DFT results

Task: estimate the HSE result for N substituting for O near the a-HfO2/a-InGaZn4O7 interface (at a depth of 0.7 Å in amorphous HfO2 from interface 2, 3-fold coordinated by Hf) (remark: one site in one model; a metastable level; includes a wider rearrangement of the stack; not converged with the cell's size; this method missed its lab check; includes rebonding).
Answer: vertical level above valence band of amorphous InGaZn4O7 (charge +1 to +2) 0.29 eV, relaxation energy after the vertical transition (charge +1 to +2) 1.74 eV and mass-weighted displacement ΔQ between the charge states (+2/+1) 42.1 amu^½ Å